Task: estimate the r2SCAN+U result for Ce2BaO4 [No. 62].
Answer: net magnetic moment μ 0.29 μB/atom

Q: What does r2SCAN+U give for V2Fe3P6O24Te [No. 1]?
A: The calculated direct band gap is 0.06 eV and the calculated SOC-corrected band gap is 0.06 eV.

Q: What does r²SCAN give for SnCuPt2 [No. 139]?
A: The volume-normalized absorption cross section of a small nanosphere in water (400–700 nm) is 17 μm²/μm³ and the volume-normalized absorption cross section of a small nanosphere in water (700–1350 nm) is 6.5 μm²/μm³.

Q: What does r2SCAN+U+rVV10 give for Fe2PbCl6 [No. 15]?
A: The occupied Cl 3p band center relative to the valence band maximum is -2.59 eV.

Q: What does r²SCAN give for AlPd9Ta2 [No. 123]?
A: The worst-axis resistivity scaling figure of merit ρ_0 × λ is 39.9 ×10⁻¹⁶ Ω m².

Q: What does r²SCAN give for Zn3Au2Ni2 [No. 12]?
A: The single-crystal elastic constant C11 is 204 GPa, the single-crystal elastic constant C12 is 132 GPa, the single-crystal elastic constant C13 is 117 GPa, the single-crystal elastic constant C22 is 187 GPa, the single-crystal elastic constant C23 is 141 GPa and the single-crystal elastic constant C33 is 172 GPa.

Q: What does r²SCAN give for Sc2Pt2Sn [P4/mbm]?
A: The density of states at the Fermi level with spin-orbit coupling is 0.43 per eV per atom.

Q: What does r²SCAN give for Zr5In2C3 [R-3m]?
A: The worst-axis resistivity scaling figure of merit ρ_0 × λ is 126 ×10⁻¹⁶ Ω m².